Cr2VO4(AsO4) (Amm2) by r²SCAN → maximum on-site magnetic moment 2.35 μB, net magnetization 0.00 T, energy by which FM order is favored over the best competing order -15 meV per magnetic atom